adsorbed Ir atom on fcc-Ir(311), ideal bulk-truncated surface | r²SCAN (remark: not checked against measurements; uses lower magnetic states in which it wasn't relaxed) | Vineyard attempt frequency (across [0-11]): 4.6 THz | magnitude of the saddle's imaginary frequency (across [0-11]): 1.3 THz
Ni vacancy on Al-terminated D513 Ni2Al3(0001), lowest-energy termination, no surface reconstruction | r²SCAN (remark: not checked against measurements; this ideal face wouldn't be stable in equilibrium) | Vineyard attempt frequency: 220 THz | magnitude of the saddle's imaginary frequency: 3.7 THz
V_Al on the Ca-terminated C15 Al2Ca(111) surface, surface reconstructed within the as-cleaved cell, lowest-energy structure found | r²SCAN (remark: not checked against measurements; uses lower magnetic states in which it wasn't relaxed; this form of the face wouldn't be stable in equilibrium) | Vineyard attempt frequency: 1000 THz | magnitude of the saddle's imaginary frequency: 4.1 THz
Al adatom on Al/Y-terminated D019 Al3Y(10-10), lowest-energy termination, no surface reconstruction | r²SCAN (remark: not checked against measurements) | Vineyard attempt frequency (along [001]): 2.5 THz | magnitude of the saddle's imaginary frequency (along [001]): 2.5 THz